DFT results

The Sc$_{\mathrm{Hf}}$–N$_{\mathrm{O}}$ center in monoclinic hafnium dioxide (charge +1, spin 1/2, on the O site with 3 Hf at a mean 2.08 Å, about C1 symmetry, nucleus: Hf with 7 O at 2.03 to 2.25 Å, 3.09 Å from the atom with the most spin) was studied in r2SCAN on HSE06 geometries (remark: the isotropic part lacks core polarization), where its isotropic ¹⁷⁷Hf hyperfine coupling a equals 26.9 MHz and its axial ¹⁷⁷Hf hyperfine coupling b (A∥ = a + 2b) equals 2.43 MHz.

An In atom (neighbours O at 2.07, 2.07, 2.08 and 2.10 Å; nearest metal Zn at 3.09 Å; 2.3 Å from the defect) at an O vacancy with one H 3.2 Å away (charge 0; as H on metal; the missing O was bonded to 3 In and 1 Ga; the metals nearest to the vacant site are In at 1.9 Å, Zn at 2.1 Å, In at 2.3 Å, Ga at 3.0 Å and Ga at 3.5 Å) in amorphous InGaZnO4 of low density (5.53 g/cm³) was studied in r²SCAN (remark: not checked against measurements; a learned potential made the glass; this method's Ga and In couplings were 30 to 70% too small in two measured radicals; the isotropic part lacks core polarization; this form is never the stable one in HSE06), where its isotropic ¹¹⁵In hyperfine coupling equals 489 MHz, its principal ¹¹⁵In hyperfine value (smallest in size) equals 481 MHz, its principal ¹¹⁵In hyperfine value (middle in size) equals 482 MHz and its principal ¹¹⁵In hyperfine value (largest in size) equals 504 MHz.